Computed values

With rev-vdW-DF2, we obtain for Ir₉(NH₃)₂(AsS)₉ (space group P2₁) a density of 8.97 g/cc and a formation energy ΔEcp relative to the most competing phases of 32 meV per atom.